{"formula": "monoclinic HfO2", "sg": "P21/c", "case": "interstitial Mo, net spin 2 μB at charge +4 and 1 μB at charge +3", "xc": "DFT-HSE06", "remark": "the spin is unsure; an unsure charge correction; the host also self-traps holes; such barriers missed their lab check, and real ones can be far lower", "hole capture barrier Eb (classical, CCD, initial charge state q = +3) [eV]": 0.36, "Eb (Marcus), hole capture, q = +3 [eV]": 0.34}
{"formula": "4H-SiC", "case": "Cu(Si), on the hexagonal site of Si, net spin 2 μB at charge -1 and 1 μB at charge -2", "xc": "HISS", "remark": "from an extrapolated curve; such barriers missed their lab check, and real ones can be far lower", "classical electron trapping barrier from configuration-coordinate potential energy curves, defect charge -1 before capture [eV]": 1.33}
{"formula": "InGaZnO4", "sg": "P2/m", "case": "Hg on Ga's site, with its cations ordered, net spin 0 μB at charge +1 and 1 μB at charge 0", "xc": "DFT-HSE06", "remark": "such barriers missed their lab check, and real ones can be far lower", "classical electron trapping barrier from configuration-coordinate potential energy curves, defect charge +1 before capture [eV]": 0.86, "electron capture barrier from Marcus theory (initial charge state +1) [eV]": 1.16, "hole capture barrier Eb (classical, CCD, initial charge state q = 0) [eV]": 0.03, "Eb (Marcus), hole capture, q = 0 [eV]": 0.04}
{"formula": "α-quartz SiO2", "sg": "P3221", "case": "P on Si's site next to a vacancy of O, net spin 0 μB at charge +1 and 1 μB at charge 0, in a metastable form at charge 0", "xc": "DD-r²SCAN", "remark": "the carrier changes its orbital on the way; one vibration describes it poorly; from an extrapolated curve; such barriers missed their lab check, and real ones can be far lower", "classical electron trapping barrier from configuration-coordinate potential energy curves, defect charge +1 before capture [eV]": 0.05}